DFT results

When H on O's site in a stack of amorphous HfO2 between W(110) electrodes with 6.2 more O per nm² (1.3 Å from the electrode's outer plane at interface 1, at a site bonded to 1 Hf + 2 W, 8.8×10¹³ per cm²) is calculated with r2SCAN (remark: one site in one model; only its sign was checked against measurements), the shift of the electron barrier (positive if the effective work function rises) is -0.07 eV.
When F_int in a W/o-Hf0.5Zr0.5O2/W capacitor with (001)-oriented electrodes (at interface 1, 1.9 Å away from the last atomic plane of the electrode, 7.5×10¹³ cm⁻²) is calculated with LAK (remark: one site in one model; only its sign was checked against measurements), the shift of the electron barrier (positive if the effective work function rises) is -0.04 eV.
We ran LAK on a C vacancy in a stack of amorphous HfO2 between Ti3AlC(001) electrodes (N = 7.2×10¹³ cm⁻², inside the electrode at 2.0 Å from interface 1, first shell of 6 Ti) (remark: one site in one model; only its sign was checked against measurements) and found that its shift of the electron barrier (positive if the effective work function rises) is 0.00 eV.
We ran r2SCAN on La on Al's site in a stack of amorphous Al2O3 between TiN(001) electrodes (3.0 Å from the electrode's outer plane at interface 1, at a site bonded to 4 O, 8.6×10¹³ per cm²) (remark: one site in one model; includes a wider rearrangement of the stack; only its sign was checked against measurements) and found that its shift of the electron barrier (positive if the effective work function rises) is 0.11 eV.
When interstitial C in a stack of orthorhombic Hf0.5Zr0.5O2 between TiN(111) electrodes with 5.6 more O per nm² (1.4 Å from the electrode's outer plane at interface 1, 6.3×10¹³ per cm²) is calculated with r2SCAN (remark: one site in one model; the defect moves or rebonds away from this site; the oxide holds a little charge at the Fermi level; only its sign was checked against measurements), the shift of the electron barrier (positive if the effective work function rises) is 0.15 eV.
When Cl on O's site in a stack of amorphous HfO2 between TaN(001) electrodes with 4.8 more O per nm² (2.0 Å from the electrode's outer plane at interface 1, at a site bonded to 2 Hf + 1 Ta, 8.0×10¹³ per cm²) is calculated with HSE06 (remark: one site in one model; includes a wider rearrangement of the stack; only its sign was checked against measurements), the shift of the electron barrier (positive if the effective work function rises) is -0.20 eV.
When O_N in a stack of (010)-oriented m-ZrO2 between (001)-oriented TiN electrodes (N = 9.2×10¹³ cm⁻², inside the electrode at 4.2 Å from interface 1, first shell of 6 Ti) is calculated with PBEsol (remark: one site in one model; the oxide holds a little charge at the Fermi level; only its sign was checked against measurements), the shift of the electron barrier (positive if the effective work function rises) is 0.01 eV.
We ran PBEsol on O replacing N in the TiN(001) / a-SiO2 / TiN(001) stack with 1.7 O atoms per nm² in excess (electrode surface layer at interface 1, local coordination 5×Ti, areal concentration 8.6×10¹³ cm⁻²) (remark: one site in one model; only its sign was checked against measurements) and found that its shift of the electron barrier (positive if the effective work function rises) is -0.02 eV.
When a Ti vacancy in a stack of monoclinic HfO2(010) between TiN(001) electrodes (outermost electrode layer at interface 1, site coordinated by 5 N + 1 O, 9.4×10¹³ cm⁻²) is calculated with LAK (remark: one site in one model; only its sign was checked against measurements), the shift of the electron barrier (positive if the effective work function rises) is 0.43 eV.
We ran r2SCAN on Al on Ti's site in a stack of amorphous HfO2 and amorphous SiO2 between TiN(001) electrodes with 1.7 more O per nm² (in the electrode's outer plane at interface 1 (with the amorphous HfO2), at a site bonded to 5 N + 1 O, 8.6×10¹³ per cm²) (remark: one site in one model; only its sign was checked against measurements) and found that its shift of the electron barrier (positive if the effective work function rises) is -0.04 eV.
We ran PBEsol on a Pt vacancy in a stack of monoclinic HfO2(010) between Pt(111) electrodes (outermost electrode layer at interface 1, site coordinated by 1 O + 9 Pt, 9.4×10¹³ cm⁻²) (remark: one site in one model; only its sign was checked against measurements) and found that its shift of the electron barrier (positive if the effective work function rises) is 0.06 eV.
When interstitial F atom in a symmetric Ru(0001)/amorphous Al2O3/Ru(0001) structure (at interface 1, 2.2 Å away from the last atomic plane of the electrode, 10.5×10¹³ cm⁻²) is calculated with PBEsol (remark: one site in one model; another form of the defect shifts it differently; only its sign was checked against measurements), the shift of the electron barrier (positive if the effective work function rises) is 0.10 eV.